DFT results

crystal; space group; case; method; remark; result
Si2N2O; Cmc21; N(O) defect, net magnetization 1 μB (q = 0), 0 μB (q = -1); HSE06; such barriers missed their lab check, and real ones can be far lower; Marcus barrier for valence-band hole capture by the -1 charge state 0.24 eV
SiCl2CH3* → SiClCH3* + Cl* on the Mo/Si-terminated (110) surface of tetragonal MoSi2; -; -; harmonic transition-state theory on optB88-vdW//rev-vdW-DF2; the same calculation in rev-vdW-DF2 missed its lab check on barriers; "log10 of the forward rate constant in s⁻¹ at 200 °C 12.6; log10 of the forward rate constant in s⁻¹ at 300 °C 12.7; log10 of the forward rate constant in s⁻¹ at 400 °C 12.8; log10 of the backward rate constant in site⁻¹ s⁻¹ at 300 °C and unit coverages 10.4"
TS for the homogeneous vapor-phase exchange of ligands that converts WHCl5 and BH3 into WH2Cl4 and BH2Cl; -; 2-step reaction in the singlet state, step 2; ωB97X-V; -; "interatomic distance R(W-Cl) for the bond cleaved during the reaction 3.36 Å; Mayer bond order of the W–Cl bond broken in the reaction 0.17; interatomic distance R(B-H) for the bond cleaved during the reaction 1.63 Å; Mayer bond order of the B–H bond broken in the reaction 0.18; r(W–H) for the bond made in the reaction 1.71 Å; W-H MBO (bond formed on reaction) 0.71"
Mo(110) (clean surface); -; "C atom (in C2H6Al; bonded to 3 H and Al) of the adsorbed product of the step AlHMe2 → AlMe2* + H*, surface concentration Γ = 0.89 nm⁻²"; r2SCAN ΔSCF on r2SCAN+rVV10 geometries; "not checked against measurements; the product may have lower forms"; "core-level C 1s binding-energy shift (relative to C bonded to 3 H and Al in gaseous AlHMe2, after adding the adsorbate-free surface's work function) -1.71 eV; initial-state part of the C 1s shift (relative to C bonded to 3 H and Al in gaseous AlHMe2, after adding the adsorbate-free surface's work function) 0.42 eV; final-state (screening) part of the C 1s shift (relative to C bonded to 3 H and Al in gaseous AlHMe2, after adding the adsorbate-free surface's work function) -2.13 eV"